1. LiCdSn (P6₃/mmc): PBE calculated band gap 0.00 eV
2. HfTa₇N₈ (Cmmm): r²SCAN+rVV10 density of states within about 0.4 eV of the Fermi level 0.363 states/eV per atom
3. Sc₃Al₂InN₆ (P1̄), P1̄ chemical order, 43% hetero-pairs: WC hole mass (harmonic mean over directions) 0.488 m_e
4. In₂Ga₃Sb₅ (R3m): r²SCAN (remark: doubtful: it includes the strain energy of another functional's geometry) formation energy -0.21 eV per atom